the reaction COOH* → CO* + OH* on Rh(100) by RPBE//rev-vdW-DF2 (remark: the saddle is mainly another motion than the bond's breaking) → barrier height from the adsorbed reactant to the transition state 0.43 eV
CH3CH2I(ads) → C2H5(ads) + I(ads) on Ru(0001) with 1.3 nm⁻² of preadsorbed hexafluoroacetylacetonate, 1.59 nm² cell, hfac: hexafluoroacetylacetonate by RPBE//rev-vdW-DF2 (remark: further bonds break past the saddle) → barrier height from the adsorbed reactant to the transition state 0.26 eV, E_a of the reverse step, with the products adsorbed apart as the reference 1.36 eV